Simulation summary

* ordered In0.25Al0.75P0.75As0.25(010) surface (Cm), t_film = 7.9 Å: LDA IP 5.69 eV
* MgPbSnS3 (P3m1), (11-20) surface, 9.9 Å film: SCAN+rVV10 IP 4.47 eV
* SbAlTe3 (P21/m), (010) surface, 6.1 Å film: PBEsol IP 5.31 eV
* BrLiO2Po(010) surface (P21/m), t_film = 6.1 Å: r2SCAN IP 6.34 eV